First-principles data

MACE-MPA-0+D3(BJ) (machine-learned potential) run on ordered ZnSe0.75Te0.25 [Cm] finished: lowest Γ-point phonon frequency excluding acoustic modes (imaginary reported as negative) = 43.25 1/cm
PBE run on CaLiAs [P-62m] finished: lowest Γ-point phonon frequency excluding acoustic modes (imaginary reported as negative) = 116.5 1/cm
PBEsol run on SnAl4SiO10 [Amm2] finished: lowest Γ-point phonon frequency excluding acoustic modes (imaginary reported as negative) = 144.5 1/cm
SevenNet-0 (machine-learned potential) run on W4Ta2HfN7 [C2/m] finished: lowest Γ-point phonon frequency excluding acoustic modes (imaginary reported as negative) = -143.7 1/cm
rVV10 run on Ge4SSe2Te [Pm], +2.25% biaxial strain in the (001) plane, other dimensions held finished: lowest Γ-point phonon frequency excluding acoustic modes (imaginary reported as negative) = 21.04 1/cm
r2SCAN+D4 run on GaBNAs [P-6m2], +2% uniaxial strain along [11-20] finished: lowest Γ-point phonon frequency excluding acoustic modes (imaginary reported as negative) = 58.86 1/cm
TPSS run on NbPb2ScO6 [Pmm2] finished: lowest Γ-point phonon frequency excluding acoustic modes (imaginary reported as negative) = -107.9 1/cm
PET-OMat-S (machine-learned potential) run on NiNbSi [F-43m] finished: lowest Γ-point phonon frequency excluding acoustic modes (imaginary reported as negative) = 245.8 1/cm
PBEsol run on D022 vanadium trialuminide, +1.2% biaxial strain in the (001) plane finished: lowest Γ-point phonon frequency excluding acoustic modes (imaginary reported as negative) = 216.9 1/cm
SevenNet-0 (machine-learned potential) run on MgAlCH [P4/mmm], +0.75% uniaxial strain along [110] (remark: doubtful: it relaxed to a cell whose proportions differ from the given one's by over 8%) finished: lowest Γ-point phonon frequency excluding acoustic modes (imaginary reported as negative) = 180.6 1/cm
WC run on HfSSe, sheet, +1% biaxial strain in its plane finished: lowest Γ-point phonon frequency excluding acoustic modes (imaginary reported as negative) = 106.5 1/cm
SevenNet-l3i5 (machine-learned potential) run on Nb2K2O3Se3 [R3m] finished: lowest Γ-point phonon frequency excluding acoustic modes (imaginary reported as negative) = -51.54 1/cm
PBEsol run on BaAuInAs2 [P3m1], -3% uniaxial strain along [0001] finished: lowest Γ-point phonon frequency excluding acoustic modes (imaginary reported as negative) = 38.65 1/cm
MACE-MPA-0 (machine-learned potential) run on In3Al2P5 [R3m] finished: lowest Γ-point phonon frequency excluding acoustic modes (imaginary reported as negative) = 44.16 1/cm
SevenNet-l3i5 (machine-learned potential) run on Cs4IrPtF12 [P-3m1] finished: lowest Γ-point phonon frequency excluding acoustic modes (imaginary reported as negative) = 25.30 1/cm
PBE run on Pb2SeTe [R3m], on the lattice of Hg2SeTe finished: lowest Γ-point phonon frequency excluding acoustic modes (imaginary reported as negative) = 35.97 1/cm
PET-OMat-S (machine-learned potential) run on ordered PbS0.5Se0.5 [C2/m] finished: lowest Γ-point phonon frequency excluding acoustic modes (imaginary reported as negative) = 19.53 1/cm
MACE-MPA-0 (machine-learned potential) run on Ti2SrBa3O8 [Amm2] finished: lowest Γ-point phonon frequency excluding acoustic modes (imaginary reported as negative) = -134.4 1/cm
PBEsol run on titanium monoaluminide (TiAl) [P4/nmm], -1.5% uniaxial strain along [100], other dimensions held finished: lowest Γ-point phonon frequency excluding acoustic modes (imaginary reported as negative) = 99.64 1/cm
PET-MAD-S 1.6 (machine-learned potential) run on SrPbTi2O6 [P4/mmm] finished: lowest Γ-point phonon frequency excluding acoustic modes (imaginary reported as negative) = -139.0 1/cm
PBEsol run on AlGa2N3 [P3m1], +1.5% biaxial strain in the (0001) plane finished: lowest Γ-point phonon frequency excluding acoustic modes (imaginary reported as negative) = 124.7 1/cm
PET-OMat-S (machine-learned potential) run on Cd4SeSTe2 [P4/mmm] finished: lowest Γ-point phonon frequency excluding acoustic modes (imaginary reported as negative) = -70.72 1/cm
GFN1-xTB (tight binding) run on wurtzite indium(III) phosphide [P63mc], +0.8% uniaxial strain along [1-100] finished: lowest Γ-point phonon frequency excluding acoustic modes (imaginary reported as negative) = 46.32 1/cm
r²SCAN run on delta1-molybdenum mononitride, +1% uniaxial strain along [1-100] finished: lowest Γ-point phonon frequency excluding acoustic modes (imaginary reported as negative) = 485.6 1/cm